Computed values

The reaction O-H* + SiHCl3 → O-SiHCl2* + HCl (first ligand exchange) on a-InGaZnO<sub>4</sub> (6.9 OH/nm²) (in-plane supercell area of 1.16 nm²) was studied in HSE06-D3(BJ)//r²SCAN+rVV10 (remark: r2SCAN+rVV10 missed its lab check on barriers; a higher saddle may lie on the way; one patch of a glass that a learned potential made; other bonds change too), where its transition-state energy above the adsorbed reactants equals 0.93 eV and its maximum rise in energy from any state to a later one on the full reaction and desorption profile equals 0.93 eV.
Within HSE06-D3(BJ)//r²SCAN+rVV10 with a ωB97M-V cluster correction, the etch step (*O)3SiBr + HF(g) → (*O)3SiF + HBr(g) (HF replacing Br) on hydroxylated α-cristobalite SiO<sub>2</sub>(101) (4.9 OH/nm², single silanols) (simulation cell of 1.63 nm²) (remark: r2SCAN+rVV10 missed its lab check on barriers) is found to have an intrinsic activation barrier (referenced to the adsorbed reactants) of 1.74 eV.
Within rev-vdW-DF2//r²SCAN+rVV10, the etch step (*Ge)2(*GeI)GeI + HI(g) → (*Ge)(*GeI)GeI2 + *GeH (HI breaking the Ge-Ge back bond) on Ge(100)-(2×1), with one I on each dimer atom (1.28 nm² cell) (remark: r2SCAN+rVV10 missed its lab check on barriers; a higher saddle may lie on the way; a lower path may exist) is found to have an intrinsic activation barrier (referenced to the adsorbed reactants) of 2.02 eV, an E<sub>TS</sub> (relative to separated reactants) of 1.80 eV, a reverse barrier height of 0.99 eV and an overall activation energy (maximum energy increase from any state to any subsequent state) of 2.02 eV.
Within r²SCAN+rVV10, the reaction AsH3(g) → AsH2* + H* (dissociative adsorption; AsH2 goes to the Al atom and H to the N atom) at two bonded surface atoms (bare Al and bare N) on bare (10-10) face of AlN (in-plane supercell area of 1.23 nm²) (remark: this method missed its lab check on barriers) is found to have a transition-state energy above the adsorbed reactants of 0.82 eV, an energy of the transition state with respect to the infinitely separated reactants of -0.16 eV and an activation barrier for the reverse reaction of 2.09 eV.
Within rev-vdW-DF2//r²SCAN+rVV10, the ligand transfer F* + CCl4 → Cl* + CFCl3, which hands Cl to a top Hf atom (originally bonded to 5 F and 3 O) on m-HfO<sub>2</sub>(-111) fluorinated to 18.3 F per nm² (surface area of 1.31 nm² per cell) (remark: r2SCAN+rVV10 missed its lab check on barriers; a lower path may exist; the starting site has a lower form; the surface is metastable, as it has a lower form) is found to have a ΔE‡ relative to the adsorbed state of 1.10 eV, an E<sub>TS</sub> relative to the separated reactants of 0.75 eV and a reverse activation energy from the adsorbed products of 0.10 eV.
Within r²SCAN+rVV10, the reaction S-S + NH3 → S-NH2 + H-S of one molecule with one S-S bond in GeS<sub>2</sub> in the amorphous state (at one 2.05 Å bond picked for a low transition state and for a low product, with the attacked S bonded to 1 S and 1 Ge, and the leaving S to 1 S and 1 Ge at an angle of 104° to the bond) (remark: barely checked against measurements; a learned potential made the glass; other bonds change too; probably about 0.2 eV too low, to judge by coupled cluster on molecules; includes the molecule's move from another atom, where it may react more easily) is found to have an E<sub>a</sub> (from the molecule's lowest state next to the bond) of 2.01 eV.
The reaction Br* + H* → HBr(g) (recombinative desorption) at neighbouring atoms of two dimers in one row (Ge-Br and Sn-H) on otherwise hydrogen-covered germanium (001)-(2×1) surface (A = 2.56 nm² per surface cell) was studied in HSE06-D3(BJ)//r²SCAN+rVV10 (remark: r2SCAN+rVV10 missed its lab check on barriers; the saddle may be that of another motion), where its E<sub>a</sub> equals 1.76 eV, its reverse activation energy from the adsorbed products equals 0.01 eV and its maximum uphill energy along the full pathway through desorption, from any state to any later one equals 2.18 eV.
Within PBE0-D3(BJ) on r²SCAN+rVV10 geometries, the reaction Al-O + H2 → Al-H + H-O of one molecule with one Al-O bond in LaAlO<sub>3</sub> in the amorphous state (at a 1.78 Å scissile bond chosen as representative, where the attacked aluminum has 4 O ligands and the leaving oxygen binds 2 Al and 1 La at 114° and 122° to the bond) (remark: barely checked against measurements; a learned potential made the glass; other bonds change too; probably about 0.2 eV too low, to judge by coupled cluster on molecules; the search is unsure in glasses with a metal; includes the molecule's move from another atom, where it may react more easily) is found to have an E<sub>a</sub> (from the molecule's lowest state next to the bond) of 2.01 eV.
The reaction Zn(C2H5)2(g) → ZnC2H5* + C2H5* (dissociative adsorption; ZnC2H5 goes to the As atom and C2H5 to the In atom) at two bonded surface atoms (bare In and bare As) on InAs(110) clean surface (A = 1.57 nm² per surface cell) was studied in r²SCAN+rVV10 (remark: this method missed its lab check on barriers), where its transition-state energy relative to the adsorbed state equals 0.36 eV, its TS energy vs. separated reactants equals -0.65 eV, its activation energy of the reverse reaction equals 0.57 eV and its overall activation energy, largest rise from any state to a later one equals 0.36 eV.
The reaction SiH3CH3(g) → SiH2CH3* + H* (dissociative adsorption) at the two atoms of one dimer (bare Ge and bare Ge) on clean, fully strained Ge<sub>0.875</sub>Sn<sub>0.125</sub>(001)-2×1, lattice-matched in plane to Ge (strain −1.9%) (A = 2.56 nm² per surface cell) was studied in rev-vdW-DF2//r²SCAN+rVV10 (remark: r2SCAN+rVV10 missed its lab check on barriers; a lower path may exist; one random arrangement of the alloy), where its transition-state energy relative to the adsorbed state equals 0.82 eV, its TS energy vs. separated reactants equals 0.41 eV, its activation energy of the reverse reaction equals 1.46 eV and its overall activation energy, largest rise from any state to a later one equals 0.82 eV.
Within r²SCAN+rVV10, the reaction W-O + H2S → W-SH + H-O of one molecule with one W-O bond in WO<sub>3</sub> in the amorphous state (for the bond with the lowest-energy transition state found) (remark: barely checked against measurements; a learned potential made the glass; its cells are open ones, with large voids; probably about 0.2 eV too low, to judge by coupled cluster on molecules; the search is unsure in glasses with a metal; the attacked bond doesn't fully break; includes the molecule's move from another atom, where it may react more easily) is found to have an E<sub>a</sub> (from the molecule's lowest state next to the bond) of 0.53 eV.
Within RPBE//r²SCAN+rVV10, the reaction O-H* + O-Zr(NEtMe)3* → (O)2Zr(NEtMe)2* + HNEtMe (later ligand exchange; following O-H* + Zr(NEtMe)4 → O-Zr(NEtMe)3* + HNEtMe; the grafted Zr is bonded to one O and two OH of the surface) on α-Al<sub>2</sub>O<sub>3</sub>(0001) bearing 15.3 bridging OH per nm² (hydroxylated) (in-plane supercell area of 1.37 nm²) (remark: r2SCAN+rVV10 missed its lab check on barriers) is found to have an E<sub>a</sub> of 0.13 eV and a reverse activation energy relative to the adsorbed products of 0.37 eV.
Within r²SCAN+rVV10, the reaction Ta-N-H* + AlMe3 → Ta-N-AlMe2* + CH4 (next cycle's ligand exchange; following N-H* + TaCl5 → N-TaCl4* + HCl and then N-TaCl4* + NH3 → N-TaCl3(NH2)* + HCl and then N-TaCl3(NH2)* + NH3 → N-TaCl2(NH2)2* + HCl and then N-TaCl2(NH2)2* + NH3 → N-TaCl(NH2)3* + HCl and then N-TaCl(NH2)3* + NH3 → N-Ta(NH2)4* + HCl; the grafted Ta is bonded to one NH of the surface) on β-Si3N4(0001) with 6.0 NH2 and 6.0 NH per nm² (1.50 nm² cell) (remark: this method missed its lab check on barriers) is found to have a ΔE‡ from an intermediate of 1.15 eV, an energy of the transition state with respect to the infinitely separated reactants of -0.60 eV and a reverse activation energy relative to the adsorbed products of 1.83 eV.
The etch step *RuCl + *Cl → RuCl2(g) (the Ru is an adatom, and takes Cl from the terrace) on Cl-covered Ru(10-10) (1.1 Cl atoms per nm² on the terrace) (surface area of 0.92 nm² per cell) was studied in rev-vdW-DF2//r²SCAN+rVV10 (remark: not checked against measurements; its electronic state is in doubt; r2SCAN+rVV10's magnetism here may be an artefact; the saddle may be that of another motion), where its E<sub>a</sub> equals 0.45 eV and its reverse activation energy from the adsorbed products equals 0.13 eV.
Within ωB97M-V//r²SCAN+rVV10, the ligand transfer F* + CH3OH → OCH3* + HF, which hands OCH3 to a top Zr atom (originally bonded to 6 F) on β-ZrF4(100) (1.54 nm² cell) (remark: r2SCAN+rVV10 missed its lab check on barriers; the saddle may be that of another motion) is found to have a ΔE‡ relative to the adsorbed state of 1.27 eV, an E<sub>TS</sub> relative to the separated reactants of -0.28 eV, a reverse activation energy from the adsorbed products of 0.11 eV and an effective activation energy E<sub>a</sub>,eff (largest uphill climb from any state to a later one, desorption included) of 1.49 eV.
Within r²SCAN+rVV10, the reaction BCl3 → BCl2* + Cl* (dissociative adsorption) on bare wurtzite ZnO(10-10) (1.34 nm² cell) (remark: this method missed its lab check on barriers) is found to have a transition-state energy above the adsorbed reactants of 0.03 eV, an energy of the transition state with respect to the infinitely separated reactants of -2.59 eV and an activation barrier for the reverse reaction of 0.42 eV.
The reaction O-H* + Si2Cl6 → O-Si(SiCl3)Cl2* + HCl (first ligand exchange; SiCl3 = trichlorosilyl) on hydroxylated anatase TiO<sub>2</sub>(001) surface with a terminal OH density of 4.7 nm⁻² (A = 1.28 nm² per surface cell) was studied in RPBE//r²SCAN+rVV10 (remark: r2SCAN+rVV10 missed its lab check on barriers; other bonds change too; the saddle may be that of another motion), where its highest minimum-to-saddle barrier equals 0.71 eV, its TS energy vs. separated reactants equals 1.19 eV and its reverse activation barrier, largest minimum-to-saddle rise equals 0.29 eV.
The etch step (*Si)SiH3 → *SiH + SiH2(g) (SiH2 leaving; once the site has reacted with 2 H2) on dimerized Si<sub>0.5</sub>Ge<sub>0.5</sub>(100)-(2×1) with all dimer atoms singly capped by hydrogen (Si centre, initial d(Si–H) = 1.48, 1.48, 1.49 Å, d(Si–Si) = 2.35 Å, breaking the bonds initially 1.48 and 2.35 Å long, 1.22 nm² cell) was studied in RPBE//r²SCAN+rVV10 (remark: r2SCAN+rVV10 missed its lab check on barriers; one random arrangement of the alloy; the products lie above the transition state; the saddle covers only part of the step), where its E<sub>a</sub> equals 1.56 eV and its largest forward energy span between any two states of the reaction profile, including desorption equals 1.97 eV.
Within HSE06-D3(BJ)//r²SCAN+rVV10, the reaction O-H* + O-SiH3* → (O)2SiH2* + H2 (later ligand exchange; following O-H* + SiH3(NiPr2) → O-SiH3* + HNiPr2; the grafted Si is bonded to one O of the surface) on Si(100)-2×1 surface with one OH and one H per dimer and all OH groups aligned on one side of the row (in-plane supercell area of 1.18 nm²) (remark: r2SCAN+rVV10 missed its lab check on barriers; may be largely strain) is found to have an E<sub>a</sub> of 1.67 eV and a reverse activation energy relative to the adsorbed products of 2.21 eV.
Within r²SCAN+rVV10, the reaction SiH4 → SiH3* + H* (dissociative adsorption) on bare Re(0001) (1.05 nm² cell) (remark: this method missed its lab check on barriers) is found to have a transition-state energy relative to the adsorbed state of 0.07 eV, a TS energy vs. separated reactants of -3.06 eV and an activation energy of the reverse reaction of 0.28 eV.
Within rev-vdW-DF2//r²SCAN+rVV10, the ligand transfer F* + CCl4 → Cl* + CFCl3, which hands Cl to a top Hf atom (originally bonded to 6 F) on HfF<sub>4</sub> (amorphous) (surface area of 1.39 nm² per cell) (remark: r2SCAN+rVV10 missed its lab check on barriers; one site of one small amorphous model; the saddle may be that of another motion) is found to have a ΔE‡ relative to the adsorbed state of 0.54 eV, an E<sub>TS</sub> relative to the separated reactants of 0.20 eV, a reverse activation energy from the adsorbed products of 0.20 eV and an effective activation energy E<sub>a</sub>,eff (largest uphill climb from any state to a later one, desorption included) of 0.54 eV.
The reaction PH2C(CH3)3(g) → PHC(CH3)3* + H* (dissociative adsorption; PHC(CH3)3 goes to the Ga atom and H to the Sb atom) at two bonded surface atoms (bare Ga and bare Sb) on GaSb(110) clean surface (A = 1.58 nm² per surface cell) was studied in RPBE//r²SCAN+rVV10 (remark: r2SCAN+rVV10 missed its lab check on barriers), where its transition-state energy relative to the adsorbed state equals 1.50 eV, its TS energy vs. separated reactants equals 1.28 eV and its activation energy of the reverse reaction equals 0.67 eV.
Within ωB97M-V//r²SCAN+rVV10, the reaction Zn(CH3)2(g) → ZnCH3* + CH3* (dissociative adsorption; ZnCH3 goes to the As atom and CH3 to the Ga atom) at two bonded surface atoms (bare Ga and bare As) on clean cation-polar (A) GaAs(111)-2×2 surface (A = 1.66 nm² per surface cell) (remark: r2SCAN+rVV10 missed its lab check on barriers; a lower path may exist) is found to have a transition-state energy relative to the adsorbed state of 0.27 eV, a TS energy vs. separated reactants of -0.26 eV, an activation energy of the reverse reaction of 1.34 eV and an overall activation energy, largest rise from any state to a later one of 0.27 eV.
Within r²SCAN+rVV10, the reaction Ga(C2H5)3(g) → Ga(C2H5)2* + C2H5* (dissociative adsorption; Ga(C2H5)2 goes to the N atom and C2H5 to the In atom) at two top atoms that face each other across a trough (bare In and bare N) on InN(10-10) clean surface (A = 1.61 nm² per surface cell) (remark: this method missed its lab check on barriers) is found to have a transition-state energy relative to the adsorbed state of 0.07 eV, a TS energy vs. separated reactants of -2.16 eV and an activation energy of the reverse reaction of 0.28 eV.
Within HSE06-D3(BJ)//r²SCAN+rVV10, the reaction O-InEt2* + H2O → O-InEt(OH)* + C2H6 (co-reactant's ligand exchange; following O-H* + InEt3 → O-InEt2* + C2H6; the grafted In is bonded to one O and one OH of the surface) on hydroxylated rutile SnO<sub>2</sub>(110) (4.7 terminal OH nm⁻², 4.7 bridging OH nm⁻²) (A = 1.29 nm² per surface cell) (remark: r2SCAN+rVV10 missed its lab check on barriers; a higher saddle may lie on the way; sensitive to the slab's thickness) is found to have a transition-state energy relative to the adsorbed state of 1.07 eV, a TS energy vs. separated reactants of 0.31 eV and an E<sub>a</sub>,rev (from an intermediate) of 1.83 eV.
The etch step CH3Cl(g) → CH3 (on 1 Ti) + Cl (on 1 Ti) (CH3Cl breaking its C-Cl bond) on bare (100) facet of TiN (surface area of 1.16 nm² per cell) was studied in RPBE//r²SCAN+rVV10 (remark: not checked against measurements; its electronic state is in doubt), where its ΔE‡ relative to the adsorbed state equals 0.45 eV, its E<sub>TS</sub> relative to the separated reactants equals 0.58 eV, its activation energy of the reverse reaction equals 1.80 eV and its overall energy barrier (largest energy rise from any state to any later state) equals 0.58 eV.
Within rev-vdW-DF2//r²SCAN+rVV10, the ligand transfer F* + AlCl(CH3)2 → CH3* + AlFCl(CH3), which hands CH3 to a top Sc atom (originally bonded to 6 F) on sixfold-coordinated site on ScF<sub>3</sub>(100) (surface area of 1.62 nm² per cell) (remark: r2SCAN+rVV10 missed its lab check on barriers; a higher saddle may lie on the way) is found to have a barrier height measured from the initial state of the reaction path of 0.62 eV, an E<sub>TS</sub> relative to the separated reactants of -1.30 eV and a reverse barrier (from the adsorbed state) of 0.54 eV.
The etch step (*C)3CH + Br(g) → (*C)3C• + HBr(g) (Br• taking H) on diamond(111):H, one H on each outermost C (surface area of 0.88 nm² per cell) was studied in RPBE//r²SCAN+rVV10 (remark: r2SCAN+rVV10 missed its lab check on barriers; no saddle was found; semilocal DFT tends to lower or remove radicals' barriers; the gas has taken charge in one state, which semilocal DFT tends to put too low), where its ΔE‡ relative to the adsorbed state equals 1.14 eV.
The reaction H(g) + F* → HF(g) (abstraction by a radical) at a surface Si atom on 4H-SiC(11-20) that is otherwise covered with H (H* on an C next to the site, 1.07 nm² cell) was studied in ωB97M-V//r²SCAN+rVV10 with a CCSD(T) cluster correction (remark: r2SCAN+rVV10 missed its lab check on barriers; a barrierless path may exist; a lower path may exist), where its transition-state energy relative to the adsorbed state equals 2.03 eV, its TS energy vs. separated reactants equals 2.06 eV, its reverse activation energy from the adsorbed products equals 1.49 eV and its maximum uphill energy along the full pathway through desorption, from any state to any later one equals 2.06 eV.